Simulation summary

Task: estimate the DFT-PBE result for NbCo3B2 (space group P6422) (no spin).
Answer: ΔE<sub>f</sub> -0.48 eV per atom

Task: estimate the DFT-r2SCAN result for KOH·4H2O (space group Cmm2).
Answer: ΔE<sub>f</sub> -1.12 eV per atom

Q: What does HSEsol give for Cu<sub>2</sub>HgHfTe<sub>4</sub> (space group P-42m)?
A: The ΔE<sub>f</sub> is -0.51 eV per atom.

Q: What does DFT-r2SCAN give for Cs4Ag2F13 (space group Cmmm)?
A: The ΔE<sub>f</sub> is -1.89 eV per atom.

Q: What does r2SCAN+rVV10 give for Tl<sub>2</sub>HgSb<sub>2</sub>Te<sub>5</sub> (space group R3m)?
A: The ΔE<sub>f</sub> is -0.20 eV per atom.

Task: estimate the DFT-PBE result for YTa<sub>2</sub>Si<sub>2</sub> (space group P4/mbm).
Answer: ΔE<sub>f</sub> -0.62 eV per atom

Q: What does DFT-r2SCAN give for Li<sub>4</sub>ScRhSn<sub>2</sub> (space group R3m)?
A: The ΔE<sub>f</sub> is -0.56 eV per atom.

Task: estimate the DFT-PBE result for La2Ni2Br (space group P-6m2).
Answer: ΔE<sub>f</sub> -0.83 eV per atom